DFT results

triclinic Ir2Rh3 intermetallic (P-1, triclinic), neutral Vac_{Rh} defect (site 1 of 3), 30-atom cell by BEEF-vdW => DOS within ~0.4 eV of E_F 1.212 states/eV per atom
tetragonal Y2Au3AgGa4 intermetallic (P-4m2, tetragonal), neutral Au_{Ga} defect (site 3 of 3), 30-atom cell, from the pure elements by GGA-PBEsol => defect formation energy 0.77 eV
monoclinic ScIn2AlN4 (scandium indium aluminum nitride) (P2/m, monoclinic), Ge_{Al} defect, 1 in 4 by GGA-PBEsol => substitution energy E_sub 3.10 eV
Ba3SnCl2 (Immm), (001) surface, 13.7 Å film by MS-B86bl => VBM depth below vacuum 1.42 eV
monoclinic Cu2HgSiS3Se (Cm, monoclinic) by GGA-PBEsol => V/N 19.5 A^3/atom
tetragonal CaRhSb2 (calcium rhodium antimonide) (P4/nmm, tetragonal), (1 0 0) face, 10.8 Å film by GGA-PBEsol => surface energy γ 0.83 J/m^2
tetragonal BaPdAlSi2 (barium palladium aluminum silicide) (I-4m2, tetragonal), (1 0 0) face, 8.6 Å film by DFT-LDA => DOS within ~0.2 eV of E_F 0.427 states/eV per atom
tetragonal sodium tetrathiotantalate (I-42m, tetragonal) by SevenNet-0 (machine-learned potential) => frequency of the lowest Γ-point optical mode (negative values denote imaginary frequencies) 35.69 cm^-1
YAP (yttrium orthoaluminate), Pd_{Al} defect, 1 in 8 by GGA-PBEsol => net spin magnetic moment per cell 1 μ_B, largest atomic spin magnetic moment 0.548 μ_B
monoclinic InGaSSe (C2/m, monoclinic) by rVV10 => theoretical largest energy gap near the Fermi level 0.779 eV, theoretical energy gap between occupied and unoccupied states 0.779 eV
hexagonal ScPtSn intermetallic (P63mc, hexagonal) by GGA-PBEsol (remark: without LO-TO splitting) => highest Γ-point phonon frequency 234 cm^-1
hexagonal Ba3SnN (barium tin nitride) (P63/mmc, hexagonal), (11-20) face, 7.6 Å film by GGA-PBEsol => workfunction 2.29 eV